Calculations on an In atom (bonded to 6 O; 3.39 Å from the defect) at interstitial H (charge -1; as a hydroxyl; nearest metals Zn at 2.6 Å, In at 2.6 Å, In at 2.7 Å, Ga at 3.0 Å and In at 3.4 Å) in amorphous InGaZnO4 (cooled at 270 K/ps) with r²SCAN (remark: such values missed their lab check, which had only other elements; a learned potential made the glass; metals trap two of the electrons, and in HSE06 such forms are almost never as stable as charge +1) yield a ¹¹⁵In NMR quadrupolar coupling parameter C_Q of -92 MHz and a quadrupole asymmetry parameter η of 0.39.